First-principles data

Cu$_3$AgTiTe$_4$ (space group I222) (biaxially strained by -2.4% in the (001) plane) was studied in r2SCAN, where its volume per atom equals 24.4 Å3/atom.
CoPtNi$_2$Si$_4$ (space group Fmm2) (I4mm configuration, 100% heteroatomic pairs) was studied in SG4, where its volume per atom equals 11.9 Å3/atom.
Within HSE12s, Sb$_7$AlN$_4$P$_4$ (space group P3m1) (remark: doubtful: the gap is so narrow that the bands may be crossed or inverted) is found to have a calculated minimum vertical band gap of 0.367 eV.
RuIn3 (space group P42/mnm) (+1% biaxial strain in the (110) plane) was studied in PET-OMat-S+D3(BJ) (machine-learned potential), where its E$_{strained}$ − E$_{unstrained}$ equals 2.274 meV/atom and its average in-plane normal stress (+ tensile, − compressive) equals 1.602 GPa.